Calculated properties

* Ag segregated at the Σ5 (210)[001] symmetric tilt grain boundary in bcc W, one segregated atom for every 0.90 nm² of boundary: PBEsol (remark: the same calculation in r2SCAN missed its lab check) minimum segregation energy over all sites, relative to a substitutional site in bulk W (negative if bound) -1.32 eV
* Al-segregated W(001)/TiN(001) coincidence interface, substitutional at the W site under greatest compression, 0.80 nm² per solute, 8:9 supercell matching, rotation 45°, in-plane strain in TiN of -0.2% and -0.2%: r²SCAN (remark: not checked against measurements; an idealized interface, with no sites tried inside the TiN) ΔE_seg (bulk W substitutional reference, negative = exothermic segregation) -1.00 eV